| compound | system | method | remark | Rice-Wang change in cleavage work per impurity atom (negative when embrittling), impurity at its minimum-energy site on either cleaved surface [eV] |
|---|---|---|---|---|
| P solute at the Σ17 (530)[001] symmetrical tilt GB in bcc Mo | A = 0.87 nm² per solute | DFT-PBEsol | only its sign in r2SCAN was checked against measurements | -1.41 |